We ran GAM on the P_{O} defect (site 1 of 5) in monoclinic indium vanadate (space group C2/m) (1 in 32) and found that its net spin moment of the cell is 1 μB and its largest spin moment on one atom is 0.310 μB.
We ran optB88-vdW on Cl substituting for O (2-fold site) in ZnP2O4H4 (space group Pmma) (1 in 16) and found that its net spin moment of the cell is 1 μB and its largest spin moment on one atom is 0.175 μB.